Calculated properties

Compound & Symmetry & Case & Method & Calculated E$_{g}$ [eV] & measured \\
\hline
Au5Cu4Ga2 & C2/m & (001) surface, 9.6 Å film & r2SCAN+D4+SOC & 0.00 & - \\
V6Cr5In & Immm & - & vdW-DF3-opt2 & 0.00 & - \\
CaMg2Cu4 & I4/mcm & - & HSE06 & 0.00 & - \\
CrRu3 & Imm2 & (100) surface, 5.3 Å film & HSE06 & 0.00 & - \\
Sn$_{2}$Te$_{8}$TiZr & Cm & - & mBEEF & 0.24 & - \\
InSc$_{2}$Se (11$\bar{2}$0) surface & P6$_{3}$/mmc & 9.1-Å-thick slab & HSE06 & 0.00 & - \\
Cu$_{2}$S$_{4}$SiSr (100) surface & I$\bar{4}$2m & 12.3-Å-thick slab & HSE06 & 2.61 & bulk Cu2S4SiSr (trigonal): band gap 3.4 eV \\
AlCo$_{2}$Mo (110) surface & Fm$\bar{3}$m & 10.3-Å-thick slab & HSE06 & 0.00 & - \\
silver orthotellurate (11$\bar{2}$0) surface & R$\bar{3}$ & 5.1-Å-thick slab & HSE03 & 0.79 & - \\
GaPtV (100) surface & I4mm & 9.7-Å-thick slab & LDA & 0.00 & - \\
AgRuScY (110) surface & P4mm & 4.7-Å-thick slab & HSE06 & 0.00 & - \\
BeHg$_{5}$Te$_{6}$ (010) surface & Cm & 6.7-Å-thick slab & HSEsol & 1.67 & - \\
La$_{2}$N$_{2}$Pd & I4/mmm & - & r2SCAN & 0.33 & - \\
Ni$_{3}$PdPt$_{2}$ (11$\bar{2}$0) surface & P3m1 & 4.0-Å-thick slab & PBEsol & 0.00 & - \\
CaScPt2Ga2 & P-3m1 & (11-20) surface, 6.6 Å film & HSE12s & 0.00 & - \\
Nb$_{4}$W$_{5}$ (100) surface & I4/mmm & 14.4-Å-thick slab & r2SCAN & 0.00 & - \\
C$_{3}$N$_{2}$Zr$_{8}$ (110) surface & C2/m & 5.6-Å-thick slab & r2SCAN & 0.00 & - \\
AlFe$_{5}$Mn$_{2}$ & I4/mmm & - & HISS & 0.00 & - \\
CoRuY$_{2}$ (110) surface & Fm$\bar{3}$m & 7.1-Å-thick slab & HSE06 & 0.00 & - \\
CuHfSc (110) surface & I4mm & 11.1-Å-thick slab & HSE06 & 0.00 & - \\
PtV$_{3}$Zr$_{2}$ (10$\bar{1}$0) surface & P6$_{3}$/mmc & 8.8-Å-thick slab & HSE06 & 0.00 & - \\
AsBi$_{2}$Cd$_{2}$Ge$_{2}$P & C2 & - & PBEsol & 0.00 & - \\
PtRh$_{4}$Ta$_{5}$ (110) surface & P4/mmm & 8.0-Å-thick slab & HSE06 & 0.00 & - \\
scheelite-type barium molybdate (001) surface & I4$_{1}$/a & 12.6-Å-thick slab & PBEsol & 3.92 & bulk BaMoO4 (scheelite, I41/a): optical gap 4.3 eV (powder, solid-state synthesis at 900 C, crystallite size 154 nm, UV-Vis absorption) \\